Formula	Space group	System	Functional	Remark	Net spin on all the Al atoms [electrons]	Net spin on all the Hf atoms [electrons]	Net spin on all the N atoms [electrons]
wurtzite AlN	P63mc	Hf on Al's site, charge -1, spin 1, about Cs symmetry	hybrid DFT (HSE06)	the ground state is unsure	0.68	0.71	0.61